1. sublimation 1/2 Al2(C11H21N3Si2)2(Me)2(s) → AlC12H24N3Si2(g) (C11H21N3Si2 has SMILES C[Si](C)(C)N=c1cccc([N-][Si](C)(C)C)[n-]1), molecular crystal, space group P21/c, Z = 4 in the primitive cell: r2SCAN-D4//rev-vdW-DF2 (remark: the same calculation in rev-vdW-DF2 missed its lab check on differences between like compounds) static sublimation energy (no vibrations) 332.9 kJ/mol, sublimation enthalpy at 298 K (estimated as the static energy minus 2RT) 328.0 kJ/mol